First-principles data

Within rev-vdW-DF2, K2Th2As3 [R-3m] is found to have a mass per unit volume of 5.17 g cm⁻³, a decomposition energy (negative if stable) of 28 meV per atom and a D(EF) of 0.33 per eV per atom.